Relaxed structures from a DFT study of these cases:
- bis(cyclopentadienyl)dihydridomolybdenum adsorbed on a full inhibitor layer of acetic acid (bound by AcOH + NH2* → C2H3O2* + NH3; 4.3 per nm²) on amorphous Si3N4 with 4.3 NH2 and 4.3 NH per nm²
- the reaction [C2H3O2]* + MoCp2H2 → H* + [C2H3O2]MoH(C5H5)2 (MoCp2H2 = bis(cyclopentadienyl)dihydridomolybdenum) at a full inhibitor layer of acetic acid (bound by AcOH + NH2* → C2H3O2* + NH3; 4.3 per nm²) on amorphous Si3N4 with 4.3 NH2 and 4.3 NH per nm²
- the reaction N-H* + MoCp2H2 → N-MoH(C5H5)2* + H2 (MoCp2H2 = bis(cyclopentadienyl)dihydridomolybdenum) at a full inhibitor layer of acetic acid (bound by AcOH + NH2* → C2H3O2* + NH3; 4.3 per nm²) on amorphous Si3N4 with 4.3 NH2 and 4.3 NH per nm²
- the reaction N-H* + MoCp2H2 → N-MoH2(C5H5)* + CpH (MoCp2H2 = bis(cyclopentadienyl)dihydridomolybdenum) at a full inhibitor layer of acetic acid (bound by AcOH + NH2* → C2H3O2* + NH3; 4.3 per nm²) on amorphous Si3N4 with 4.3 NH2 and 4.3 NH per nm²
- bis(cyclopentadienyl)dihydridomolybdenum adsorbed on a full inhibitor layer of acetic acid (bound by AcOH + NH2* → C2H3O2* + NH3; 4.3 per nm²), less one molecule per cell, on amorphous Si3N4 with 4.3 NH2 and 4.3 NH per nm²
- the reaction [C2H3O2]* + MoCp2H2 → H* + [C2H3O2]MoH(C5H5)2 (MoCp2H2 = bis(cyclopentadienyl)dihydridomolybdenum) at a full inhibitor layer of acetic acid (bound by AcOH + NH2* → C2H3O2* + NH3; 4.3 per nm²), less one molecule per cell, on amorphous Si3N4 with 4.3 NH2 and 4.3 NH per nm²
- the reaction N-H* + MoCp2H2 → N-MoH(C5H5)2* + H2 (MoCp2H2 = bis(cyclopentadienyl)dihydridomolybdenum) at a full inhibitor layer of acetic acid (bound by AcOH + NH2* → C2H3O2* + NH3; 4.3 per nm²), less one molecule per cell, on amorphous Si3N4 with 4.3 NH2 and 4.3 NH per nm²
- the reaction N-H* + MoCp2H2 → N-MoH2(C5H5)* + CpH (MoCp2H2 = bis(cyclopentadienyl)dihydridomolybdenum) at a full inhibitor layer of acetic acid (bound by AcOH + NH2* → C2H3O2* + NH3; 4.3 per nm²), less one molecule per cell, on amorphous Si3N4 with 4.3 NH2 and 4.3 NH per nm²

They can include metastable forms and reference structures, such as a clean host or a free molecule. Learned potentials proposed many of the starting structures, and made any amorphous part.

A slab (C8H32N42O8Si31), relaxed in r2SCAN+rVV10 with the first 39 atoms held:
121
Lattice="10.7284 0 0 0.5929 10.8538 0 0 0 25" pbc="T T F"
H 2.188 4.547 6
H 5.754 2.33 6.18
H 10.494 4.261 6.169
H 3.997 7.335 6.398
H 6.981 8.052 6.418
H 3.483 2.948 6.589
H 6.258 10.457 6.727
H 5.228 4.859 6.786
Si 1.007 4.577 6.898
H 1.956 8.568 7.009
H 10.335 1.802 7.179
N 3.734 6.919 7.282
Si 5.192 1.868 7.478
N 3.711 2.662 7.536
N 8.811 6.255 7.483
H 2.967 10.382 7.474
N 5.474 0.144 7.553
H 8.732 0.884 7.606
H 11.187 8.916 7.608
N 0.959 6.191 7.706
Si 7.428 7.49 7.714
N 8.138 0.096 7.828
Si 4.791 5.75 7.882
Si 2.231 7.385 7.867
N 10.335 8.554 8.019
N 1.193 3.546 8.275
Si 10.277 6.88 8.401
N 3.258 10.443 8.433
Si 10.619 2.415 8.501
N 6.178 6.616 8.522
Si 6.697 0.455 8.707
N 6.376 2.136 8.839
Si 2.889 3.427 8.774
Si 9.291 9.658 8.783
Si 8.696 4.95 8.914
N 7.897 8.588 8.904
N 9.094 3.269 8.985
N 3.942 4.813 9.137
N 2.371 7.853 9.543
Si 2.26 0.795 9.617
N 0.539 1.142 9.568
Si 3.482 9.262 9.636
Si 7.492 3.035 9.837
N 9.797 5.961 9.787
N 7.27 4.742 9.882
N 3.085 2.261 9.99
N 4.977 8.637 10.027
Si 6.637 8.917 10.035
Si 6.419 6.197 10.211
N 7.105 10.528 10.34
N 9.644 10.518 10.318
Si 3.933 5.091 10.829
N 3.411 10.558 10.813
Si 10.519 0.272 10.907
Si 1.963 7.07 11.103
N 7.054 7.58 11.076
N 5.011 6.291 11.24
N 2.301 5.341 11.271
Si 10.038 5.739 11.445
N 7.757 2.482 11.466
Si 8.423 10.317 11.512
Si 3.671 2.451 11.607
N 4.66 3.796 11.631
Si 4.692 7.94 11.639
N 0.953 9.686 11.626
N 11.108 7.051 11.746
N 10.52 4.101 11.809
N 3.027 7.996 12.146
N 4.745 1.255 12.182
N 10.488 1.366 12.283
Si 9.398 2.758 12.323
Si 1.439 4.225 12.303
Si 4.374 10.706 12.264
Si 10.638 8.564 12.433
N 8.957 8.846 12.375
Si 6.445 1.728 12.506
N 2.222 2.701 12.545
N 8.715 5.994 12.504
Si 7.941 7.483 12.495
H 4.901 4.099 12.572
N 5.263 9.275 12.608
N 7.361 0.355 12.874
Si 2.132 9.363 12.851
Si 1.289 1.396 13.192
N 2.93 10.838 13.32
H 8.765 5.497 13.387
H 5.639 9.17 13.54
O 6.201 2.771 13.811
H 7.947 10.757 13.774
N 8.946 3.023 13.936
O 1.34 4.9 13.87
O 6.999 7.553 13.891
N 0.864 8.781 13.881
O 3.541 5.274 14.137
H 8.166 3.599 14.202
C 2.406 5.298 14.567
H 0.975 8.072 14.591
O 0.748 1.786 14.733
H 9.65 2.944 14.651
C 5.84 2.252 15.013
C 6.971 6.773 14.99
O 5.732 1.063 15.195
O 7.781 5.904 15.219
H 4.899 6.836 15.335
O 2.676 2.454 15.691
H 4.92 4.043 15.656
C 1.496 2.223 15.766
C 5.812 7.118 15.869
C 5.639 3.316 16.037
C 2.062 5.769 15.951
H 0.989 5.875 16.092
H 5.782 8.193 16.053
H 6.582 3.846 16.196
H 2.571 6.712 16.156
H 2.45 5.028 16.655
H 10.664 3.209 16.83
H 5.872 6.568 16.805
C 0.658 2.405 16.998
H 5.28 2.874 16.961
H 0.085 1.498 17.194
H 1.288 2.653 17.848

A slab (C18H44MoN42O8Si31), relaxed in r2SCAN+rVV10 with the first 39 atoms held:
144
Lattice="10.7284 0 0 0.5929 10.8538 0 0 0 27.5" pbc="T T F"
H 2.188 4.547 6
H 5.754 2.33 6.18
H 10.494 4.261 6.169
H 3.997 7.335 6.398
H 6.981 8.052 6.417
H 3.483 2.948 6.589
H 6.258 10.457 6.727
H 5.228 4.859 6.786
Si 1.007 4.577 6.898
H 1.956 8.568 7.009
H 10.335 1.802 7.178
N 3.734 6.919 7.282
Si 5.192 1.868 7.478
N 3.711 2.662 7.536
N 8.811 6.255 7.483
H 2.967 10.382 7.474
N 5.474 0.144 7.553
H 8.732 0.884 7.605
H 11.187 8.916 7.608
N 0.959 6.191 7.706
Si 7.428 7.49 7.714
N 8.138 0.096 7.828
Si 4.791 5.75 7.882
Si 2.231 7.385 7.867
N 10.335 8.554 8.019
N 1.193 3.546 8.275
Si 10.277 6.88 8.401
N 3.258 10.443 8.433
Si 10.619 2.415 8.501
N 6.178 6.616 8.522
Si 6.697 0.455 8.707
N 6.376 2.136 8.839
Si 2.889 3.427 8.774
Si 9.291 9.658 8.783
Si 8.696 4.95 8.914
N 7.897 8.588 8.904
N 9.094 3.269 8.985
N 3.942 4.813 9.137
N 2.371 7.853 9.543
Si 2.259 0.797 9.608
N 0.539 1.134 9.554
Si 3.475 9.261 9.635
Si 7.487 3.035 9.834
N 9.806 5.965 9.794
N 7.273 4.744 9.891
N 3.081 2.265 9.99
N 4.973 8.641 10.031
Si 6.631 8.917 10.031
Si 6.416 6.201 10.212
N 7.108 10.526 10.341
N 9.646 10.51 10.308
Si 3.928 5.101 10.83
N 3.412 10.565 10.8
Si 10.529 0.243 10.888
Si 1.954 7.098 11.126
N 7.049 7.585 11.072
N 5.008 6.299 11.241
N 2.3 5.36 11.279
N 7.747 2.463 11.461
Si 10.046 5.766 11.465
Si 8.438 10.297 11.502
Si 3.674 2.456 11.6
N 4.663 3.801 11.629
Si 4.68 7.949 11.646
N 0.965 9.657 11.598
N 10.532 4.115 11.814
N 11.112 7.066 11.801
N 4.745 1.253 12.161
N 10.474 1.369 12.236
N 3.024 8.017 12.165
Si 4.363 10.709 12.242
Si 9.404 2.778 12.288
Si 1.447 4.24 12.304
N 8.96 8.831 12.379
Si 6.444 1.689 12.473
N 2.227 2.706 12.547
N 8.739 6.016 12.534
Si 7.93 7.474 12.491
Si 10.661 8.588 12.529
H 4.915 4.111 12.566
N 5.264 9.289 12.61
N 7.399 0.353 12.873
Si 2.099 9.386 12.892
Si 1.267 1.4 13.145
H 8.493 5.262 13.175
N 2.333 0.018 13.288
H 5.635 9.194 13.544
H 7.806 10.676 13.712
N 8.946 3.303 13.838
O 6.21 2.628 13.869
O 1.388 4.817 13.919
O 7.004 7.598 13.904
N 0.86 8.9 13.971
O 3.602 5.185 14.096
H 8.059 3.115 14.272
H 9.677 3.521 14.495
C 2.516 5.003 14.609
H 9.022 8.91 14.562
O 0.641 1.802 14.655
O 7.034 5.528 14.799
C 6.783 6.705 14.89
C 5.739 2.039 14.995
O 5.627 0.838 15.109
H 3.404 9.968 15.215
H 9.902 6.459 15.31
H 3.235 7.263 15.411
H 4.936 3.899 15.63
C 9.315 8.616 15.552
C 1.294 1.919 15.803
O 2.492 1.779 15.92
C 9.834 7.336 15.936
H 5.766 8.303 15.944
C 5.435 3.033 16.064
C 2.338 4.913 16.09
C 6.227 7.335 16.131
C 3.042 9.395 16.055
H 0.581 10.451 16.069
C 2.912 7.97 16.156
Mo 0.803 8.809 16.211
H 2.452 3.867 16.368
H 1.356 5.269 16.398
H 6.378 3.398 16.477
H 3.135 5.457 16.583
H 5.516 6.652 16.591
H 8.949 10.502 16.638
H 10.565 3.202 16.684
C 9.294 9.48 16.654
H 4.835 2.561 16.837
H 8.287 4.779 16.825
H 7.059 7.478 16.825
C 0.366 2.28 16.929
H 10.345 1.495 17.04
C 10.161 7.457 17.327
C 2.609 9.981 17.264
C 2.365 7.715 17.45
H 2.024 0.179 17.481
H 8.56 4.485 17.454
C 9.844 8.788 17.762
H 0.921 2.409 17.856
H 2.147 6.754 17.881
H 10.531 6.669 17.962
C 2.177 8.955 18.12
H 9.956 9.179 18.76
H 1.767 9.084 19.11

A slab (C18H42MoN42O8Si31), relaxed in r2SCAN+rVV10 with the first 39 atoms held:
142
Lattice="10.7284 0 0 0.5929 10.8538 0 0 0 27.5" pbc="T T F"
H 2.188 4.547 6
H 5.754 2.33 6.18
H 10.494 4.261 6.169
H 3.997 7.335 6.398
H 6.981 8.052 6.417
H 3.483 2.948 6.589
H 6.258 10.457 6.727
H 5.228 4.859 6.786
Si 1.007 4.577 6.898
H 1.956 8.568 7.009
H 10.335 1.802 7.178
N 3.734 6.919 7.282
Si 5.192 1.868 7.478
N 3.711 2.662 7.536
N 8.811 6.255 7.483
H 2.967 10.382 7.474
N 5.474 0.144 7.553
H 8.732 0.884 7.605
H 11.187 8.916 7.608
N 0.959 6.191 7.706
Si 7.428 7.49 7.714
N 8.138 0.096 7.828
Si 4.791 5.75 7.882
Si 2.231 7.385 7.867
N 10.335 8.554 8.019
N 1.193 3.546 8.275
Si 10.277 6.88 8.401
N 3.258 10.443 8.433
Si 10.619 2.415 8.501
N 6.178 6.616 8.522
Si 6.697 0.455 8.707
N 6.376 2.136 8.839
Si 2.889 3.427 8.774
Si 9.291 9.658 8.783
Si 8.696 4.95 8.914
N 7.897 8.588 8.904
N 9.094 3.269 8.985
N 3.942 4.813 9.137
N 2.371 7.853 9.543
Si 2.259 0.797 9.608
N 0.539 1.134 9.553
Si 3.475 9.261 9.635
Si 7.487 3.035 9.834
N 9.807 5.964 9.793
N 7.273 4.744 9.891
N 3.081 2.265 9.991
N 4.972 8.641 10.031
Si 6.631 8.918 10.031
Si 6.416 6.201 10.212
N 7.108 10.526 10.341
N 9.645 10.509 10.308
Si 3.929 5.101 10.83
N 3.413 10.565 10.8
Si 10.528 0.243 10.888
Si 1.954 7.098 11.126
N 7.048 7.586 11.072
N 5.008 6.299 11.242
N 2.301 5.36 11.281
N 7.747 2.462 11.46
Si 10.047 5.766 11.464
Si 8.438 10.297 11.502
Si 3.673 2.456 11.601
N 4.662 3.801 11.63
Si 4.681 7.948 11.646
N 0.965 9.658 11.598
N 10.533 4.115 11.814
N 11.112 7.067 11.802
N 4.744 1.253 12.163
N 10.473 1.369 12.235
N 3.024 8.017 12.166
Si 4.363 10.709 12.243
Si 9.403 2.778 12.288
Si 1.448 4.239 12.306
N 8.959 8.832 12.379
Si 6.443 1.689 12.473
N 2.227 2.706 12.548
N 8.741 6.017 12.531
Si 7.93 7.475 12.49
Si 10.66 8.589 12.529
H 4.914 4.111 12.566
N 5.264 9.289 12.61
N 7.398 0.352 12.873
Si 2.099 9.386 12.892
Si 1.265 1.399 13.146
H 8.482 5.261 13.165
N 2.333 0.018 13.289
H 5.637 9.193 13.544
H 7.81 10.678 13.714
N 8.944 3.297 13.836
O 6.213 2.632 13.868
O 1.39 4.816 13.922
O 7.003 7.592 13.902
N 0.858 8.904 13.971
O 3.606 5.175 14.1
H 8.042 3.167 14.257
H 9.663 3.574 14.483
C 2.519 4.998 14.612
H 9.02 8.917 14.573
O 0.636 1.796 14.654
O 7.029 5.513 14.778
C 6.779 6.687 14.88
C 5.758 2.046 15.001
O 5.637 0.846 15.118
H 9.928 6.444 15.22
H 3.4 9.953 15.208
H 3.244 7.251 15.425
C 9.314 8.584 15.551
H 4.942 3.893 15.651
C 1.284 1.927 15.802
O 2.482 1.793 15.926
C 9.846 7.292 15.883
H 5.738 8.267 15.936
C 5.479 3.045 16.074
C 2.341 4.91 16.094
C 6.218 7.309 16.123
C 3.037 9.385 16.051
H 11.272 10.419 16.116
C 2.908 7.961 16.161
Mo 0.796 8.776 16.209
H 6.429 3.441 16.44
H 2.462 3.865 16.375
H 1.358 5.261 16.402
H 3.135 5.459 16.587
H 5.523 6.614 16.589
H 10.508 3.179 16.66
C 9.279 9.397 16.691
H 8.924 10.416 16.72
H 7.052 7.471 16.811
C 0.35 2.287 16.925
H 4.922 2.57 16.877
H 10.363 1.474 17.063
C 10.168 7.358 17.277
C 2.596 9.98 17.25
H 2.009 0.181 17.458
C 2.353 7.714 17.456
H 0.906 2.46 17.844
C 9.834 8.664 17.768
H 10.551 6.55 17.879
H 2.145 6.757 17.898
C 2.157 8.962 18.113
H 9.946 9.014 18.781
H 1.745 9.101 19.101

A slab (C8H32N42O8Si31), relaxed in r2SCAN+rVV10 with the first 39 atoms held:
121
Lattice="10.7284 0 0 0.5929 10.8538 0 0 0 25" pbc="T T F"
H 2.188 4.547 6
H 5.754 2.33 6.18
H 10.494 4.261 6.169
H 3.997 7.335 6.398
H 6.981 8.052 6.418
H 3.483 2.948 6.589
H 6.258 10.457 6.727
H 5.228 4.859 6.786
Si 1.007 4.577 6.898
H 1.956 8.568 7.009
H 10.335 1.802 7.179
N 3.734 6.919 7.282
Si 5.192 1.868 7.478
N 3.711 2.662 7.536
N 8.811 6.255 7.483
H 2.967 10.382 7.474
N 5.474 0.144 7.553
H 8.732 0.884 7.606
H 11.187 8.916 7.608
N 0.959 6.191 7.706
Si 7.428 7.49 7.714
N 8.138 0.096 7.828
Si 4.791 5.75 7.882
Si 2.231 7.385 7.867
N 10.335 8.554 8.019
N 1.193 3.546 8.275
Si 10.277 6.88 8.401
N 3.258 10.443 8.433
Si 10.619 2.415 8.501
N 6.178 6.616 8.522
Si 6.697 0.455 8.707
N 6.376 2.136 8.839
Si 2.889 3.427 8.774
Si 9.291 9.658 8.783
Si 8.696 4.95 8.914
N 7.897 8.588 8.904
N 9.094 3.269 8.985
N 3.942 4.813 9.137
N 2.371 7.853 9.543
Si 2.26 0.797 9.616
N 0.54 1.147 9.574
Si 3.477 9.263 9.639
Si 7.493 3.032 9.835
N 9.801 5.96 9.78
N 7.271 4.74 9.885
N 3.089 2.263 9.99
N 4.976 8.648 10.03
Si 6.635 8.92 10.033
Si 6.42 6.199 10.214
N 7.108 10.53 10.34
N 9.649 10.524 10.312
Si 3.933 5.086 10.83
N 3.405 10.563 10.814
Si 10.523 0.271 10.912
Si 1.965 7.068 11.107
N 7.029 7.593 11.087
N 5.007 6.289 11.233
N 2.306 5.339 11.282
Si 10.033 5.748 11.44
N 7.759 2.46 11.462
Si 8.433 10.319 11.503
Si 3.663 2.449 11.611
N 4.657 3.793 11.646
Si 4.704 7.94 11.637
N 0.95 9.688 11.637
N 11.106 7.054 11.736
N 10.524 4.104 11.782
N 3.034 7.995 12.144
N 4.738 1.252 12.184
N 10.467 1.367 12.29
Si 9.413 2.792 12.296
Si 1.438 4.224 12.31
Si 4.359 10.704 12.268
Si 10.635 8.557 12.441
N 8.956 8.847 12.357
Si 6.44 1.712 12.485
N 2.216 2.691 12.548
N 8.709 6.003 12.481
Si 7.936 7.489 12.5
H 4.886 4.105 12.587
N 5.265 9.28 12.62
N 7.396 0.37 12.888
Si 2.131 9.352 12.856
Si 1.272 1.399 13.219
H 8.573 5.292 13.199
N 2.92 10.834 13.327
H 5.499 9.136 13.593
H 7.777 10.66 13.7
O 6.253 2.71 13.839
N 9.008 3.354 13.86
O 1.262 4.886 13.859
O 6.972 7.515 13.883
N 0.869 8.758 13.88
O 3.448 5.066 14.333
H 8.306 2.922 14.437
H 9.762 3.736 14.416
H 9.35 0.512 14.638
H 0.952 8.04 14.585
C 2.288 5.119 14.69
O 0.92 1.908 14.751
C 5.806 2.173 15.003
O 5.619 0.986 15.14
C 7.527 7.431 15.116
O 8.721 7.384 15.287
C 9.858 0.525 15.606
H 11.071 10.481 15.623
C 10.704 1.748 15.711
H 4.883 3.945 15.7
H 5.695 6.721 15.946
C 5.61 3.211 16.057
C 1.826 5.413 16.079
H 0.999 6.125 16.069
H 6.55 3.744 16.224
C 6.487 7.43 16.192
H 6.03 8.422 16.241
H 9.134 0.508 16.416
H 1.422 4.486 16.499
O 10.611 2.582 16.576
H 2.648 5.778 16.689
H 5.273 2.747 16.979
H 6.939 7.198 17.151

A slab (C18H44MoN42O8Si31), relaxed in r2SCAN+rVV10 with the first 39 atoms held:
144
Lattice="10.7284 0 0 0.5929 10.8538 0 0 0 27.5" pbc="T T F"
H 2.188 4.547 6
H 5.754 2.33 6.18
H 10.494 4.261 6.169
H 3.997 7.335 6.398
H 6.981 8.052 6.417
H 3.483 2.948 6.589
H 6.258 10.457 6.727
H 5.228 4.859 6.786
Si 1.007 4.577 6.898
H 1.956 8.568 7.009
H 10.335 1.802 7.178
N 3.734 6.919 7.282
Si 5.192 1.868 7.478
N 3.711 2.662 7.536
N 8.811 6.255 7.483
H 2.967 10.382 7.474
N 5.474 0.144 7.553
H 8.732 0.884 7.605
H 11.187 8.916 7.608
N 0.959 6.191 7.706
Si 7.428 7.49 7.714
N 8.138 0.096 7.828
Si 4.791 5.75 7.882
Si 2.231 7.385 7.867
N 10.335 8.554 8.019
N 1.193 3.546 8.275
Si 10.277 6.88 8.401
N 3.258 10.443 8.433
Si 10.619 2.415 8.501
N 6.178 6.616 8.522
Si 6.697 0.455 8.707
N 6.376 2.136 8.839
Si 2.889 3.427 8.774
Si 9.291 9.658 8.783
Si 8.696 4.95 8.914
N 7.897 8.588 8.904
N 9.094 3.269 8.985
N 3.942 4.813 9.137
N 2.371 7.853 9.543
Si 2.26 0.793 9.619
N 0.539 1.135 9.56
Si 3.488 9.261 9.636
Si 7.491 3.035 9.837
N 9.791 5.97 9.787
N 7.27 4.744 9.879
N 3.079 2.265 9.995
N 4.982 8.629 10.022
Si 6.639 8.919 10.038
Si 6.421 6.197 10.21
N 9.646 10.495 10.317
N 7.108 10.53 10.352
Si 3.937 5.089 10.829
N 3.42 10.559 10.814
Si 10.518 0.263 10.897
Si 1.973 7.067 11.104
N 7.058 7.58 11.08
N 5.016 6.289 11.243
N 2.308 5.337 11.279
Si 10.041 5.74 11.439
N 7.755 2.492 11.461
Si 8.428 10.306 11.524
Si 3.666 2.452 11.612
N 4.661 3.795 11.635
Si 4.703 7.941 11.641
N 0.964 9.686 11.63
N 0.389 7.045 11.747
N 10.516 4.105 11.79
N 3.037 7.993 12.146
N 4.748 1.263 12.183
N 10.469 1.355 12.257
Si 9.421 2.761 12.316
Si 1.433 4.221 12.304
Si 4.377 10.71 12.271
Si 10.656 8.558 12.429
N 8.976 8.836 12.382
Si 6.455 1.716 12.492
N 8.722 5.986 12.512
Si 7.954 7.48 12.493
N 2.222 2.703 12.562
H 4.921 4.099 12.569
N 5.259 9.278 12.608
N 7.317 0.314 12.881
Si 2.148 9.364 12.851
Si 1.258 1.399 13.226
N 2.938 10.837 13.328
H 8.843 5.561 13.426
H 5.785 9.232 13.467
H 7.711 0.159 13.809
O 6.277 2.729 13.838
O 1.3 4.901 13.862
O 6.996 7.543 13.88
N 0.882 8.768 13.884
N 9.12 3.037 13.97
H 8.366 3.666 14.209
O 3.492 5.116 14.308
H 0.839 1.742 14.592
H 9.055 2.203 14.553
H 1.01 8.021 14.552
C 2.329 5.128 14.665
C 5.773 2.263 15.004
C 6.994 6.795 14.997
H 8.945 8.926 15.067
O 5.428 1.117 15.17
O 7.847 5.977 15.261
H 4.925 6.651 15.358
O 8.689 0.576 15.498
H 4.941 4.069 15.715
C 5.801 7.088 15.85
H 5.639 8.164 15.925
C 5.69 3.341 16.039
H 2.569 1.378 16.106
H 6.638 3.879 16.113
C 1.891 5.35 16.084
H 1.017 6.002 16.123
C 9.123 9.138 16.119
C 9.663 10.542 16.264
H 0.218 2.04 16.45
H 9.215 3.671 16.55
H 1.575 4.379 16.479
H 9.788 8.396 16.556
H 8.165 9.093 16.646
H 2.706 5.746 16.686
H 5.926 6.643 16.834
H 5.412 2.911 16.998
H 2.14 9.961 16.98
C 2.297 1.172 17.13
O 10.451 10.693 17.275
C 9.333 3.264 17.543
H 7.875 1.612 17.555
C 2.389 10.802 17.608
Mo 0.135 1.545 18.038
C 8.609 2.188 18.096
C 2.355 2.079 18.223
H 2.72 3.092 18.185
H 10.964 4.521 18.401
C 10.287 3.689 18.508
C 1.549 0.043 19.009
C 1.909 1.378 19.39
C 9.081 1.917 19.412
C 10.126 2.866 19.67
H 1.804 10.105 19.656
H 8.686 1.181 20.093
H 1.903 1.768 20.393
H 10.653 2.984 20.601

A slab (C6H30N42O6Si31), relaxed in r2SCAN+rVV10 with the first 39 atoms held:
115
Lattice="10.7284 0 0 0.5929 10.8538 0 0 0 27.5" pbc="T T F"
H 2.188 4.547 6
H 5.754 2.33 6.18
H 10.494 4.261 6.169
H 3.997 7.335 6.398
H 6.981 8.052 6.417
H 3.483 2.948 6.589
H 6.258 10.457 6.727
H 5.228 4.859 6.786
Si 1.007 4.577 6.898
H 1.956 8.568 7.009
H 10.335 1.802 7.178
N 3.734 6.919 7.282
Si 5.192 1.868 7.478
N 3.711 2.662 7.536
N 8.811 6.255 7.483
H 2.967 10.382 7.474
N 5.474 0.144 7.553
H 8.732 0.884 7.605
H 11.187 8.916 7.608
N 0.959 6.191 7.706
Si 7.428 7.49 7.714
N 8.138 0.096 7.828
Si 4.791 5.75 7.882
Si 2.231 7.385 7.867
N 10.335 8.554 8.019
N 1.193 3.546 8.275
Si 10.277 6.88 8.401
N 3.258 10.443 8.433
Si 10.619 2.415 8.501
N 6.178 6.616 8.522
Si 6.697 0.455 8.707
N 6.376 2.136 8.839
Si 2.889 3.427 8.774
Si 9.291 9.658 8.783
Si 8.696 4.95 8.914
N 7.897 8.588 8.904
N 9.094 3.269 8.985
N 3.942 4.813 9.137
N 2.371 7.853 9.543
Si 2.264 0.799 9.617
N 0.544 1.139 9.558
Si 3.483 9.263 9.636
Si 7.495 3.031 9.835
N 9.796 5.962 9.788
N 7.271 4.74 9.884
N 3.079 2.269 10.002
N 4.98 8.639 10.029
Si 6.639 8.916 10.037
Si 6.418 6.194 10.211
N 7.105 10.529 10.342
N 9.648 10.52 10.312
Si 3.927 5.091 10.83
N 3.422 10.564 10.809
Si 10.529 0.267 10.896
Si 1.96 7.072 11.107
N 7.054 7.576 11.072
N 5.007 6.291 11.238
N 2.295 5.34 11.279
Si 10.032 5.749 11.447
N 7.767 2.466 11.454
Si 8.429 10.341 11.508
Si 3.658 2.457 11.627
N 4.654 3.799 11.638
Si 4.69 7.941 11.636
N 0.964 9.679 11.61
N 11.102 7.059 11.745
N 10.506 4.118 11.835
N 4.745 1.266 12.203
N 3.028 7.992 12.153
N 10.487 1.351 12.261
Si 9.436 2.75 12.327
Si 1.434 4.232 12.33
Si 4.375 10.708 12.264
Si 10.634 8.576 12.423
N 8.95 8.865 12.369
Si 6.455 1.745 12.494
N 8.709 6.009 12.507
Si 7.937 7.501 12.492
N 2.217 2.709 12.58
H 4.909 4.111 12.572
N 5.279 9.276 12.604
Si 2.134 9.367 12.85
N 7.391 0.388 12.892
Si 1.269 1.395 13.253
N 2.945 10.827 13.321
H 8.801 5.588 13.425
H 5.552 9.146 13.569
H 7.809 10.692 13.72
O 6.265 2.798 13.805
O 1.324 4.956 13.87
O 7.01 7.564 13.901
N 0.851 8.803 13.873
N 9.167 2.977 13.998
O 3.525 5.22 14.219
H 8.628 3.763 14.334
H 8.888 2.143 14.499
H 0.862 1.707 14.631
C 2.373 5.321 14.596
H 0.936 8.124 14.614
C 5.885 2.301 15.002
C 7.006 6.776 14.992
O 5.748 1.114 15.201
O 7.832 5.916 15.207
H 4.946 6.705 15.388
H 4.926 4.073 15.653
C 2 5.858 15.949
C 5.847 7.082 15.884
C 5.681 3.374 16.02
H 5.737 8.159 16.017
H 6.604 3.946 16.137
H 0.924 5.96 16.066
H 2.5 6.814 16.111
H 2.377 5.168 16.707
H 5.966 6.586 16.843
H 5.378 2.935 16.966

A molecule (C12H14MoO2), relaxed in r2SCAN+rVV10:
29
C12H14MoO2
C 0.368 -0.587 -3.735
C 0.195 -0.786 -2.241
O 0.067 -1.908 -1.77
O 0.2 0.334 -1.567
H 0.494 0.46 -4
H -0.506 -0.995 -4.246
H 1.229 -1.165 -4.071
Mo -0.032 0.361 0.532
C -1.692 -0.358 1.845
C -1.789 1.067 1.739
C -2.128 1.357 0.378
C -2.238 0.133 -0.316
C -1.957 -0.935 0.558
H -1.515 -0.91 2.752
H -1.706 1.785 2.538
H -2.274 2.338 -0.041
H -2.395 0.037 -1.378
H -1.931 -1.978 0.293
C 1.629 -1.203 0.961
C 2.249 -0.203 0.187
C 2.171 1.035 0.86
C 1.502 0.821 2.108
C 1.176 -0.572 2.167
H 1.509 -2.236 0.679
H 2.62 -0.339 -0.816
H 2.548 1.977 0.499
H 1.352 1.557 2.88
H 0.725 -1.076 3.004
H 0.127 1.99 0.203
